crystal; functional; remark; result
film of R-3c Al2O3 (0001) on F-43m AlAs (111)A; r2SCAN+rVV10; -; "work of separation (WoS) 1.43 J/m2; shortest nearest-neighbor distance across the interface 1.88 Å; interfacial dipole -1.51 eV"
film of I41/amd Mo2N (100) on P63mc MgTe (10-10); r2SCAN+rVV10; this method failed a lab check: work of separation; work of separation (WoS) 1.06 J/m2